Task: estimate the PBEsol result for beta-gallium oxide (space group No. 12) (remark: without LO-TO splitting).
Answer: top zone-centre optical mode 733 cm-1
Experiment gives it a highest zone-centre phonon of 763 cm⁻¹ (β, 298 K, Ag(10), highest Raman-active mode).